Calculated properties

| Crystal | Case | Theory | Remark | Mean optical permittivity |
|---|---|---|---|---|
| polar orthorhombic (Pca21) Hf0.5Zr0.5O2 with Sc on 3.12% of the cation sites and Ta on 3.12% of the cation sites | stress-free, one quasi-random Hf15Zr15ScTaO64 cell | HSE | not checked against measurements | 4.57 |